First-principles data

When Mn3Pd12Ga (P4/mmm, tetragonal) is calculated with DFT (r2SCAN), the surface energy of the lowest termination of the easiest face is 1.43 J/m² and the work function of the lowest termination of the easiest face is 4.66 eV.
We ran DFT (r2SCAN) on MgZr4N5 (I4/m, tetragonal) and found that its surface energy of the lowest termination of the easiest face is 1.55 J/m² and its work function of the lowest termination of the easiest face is 2.06 eV.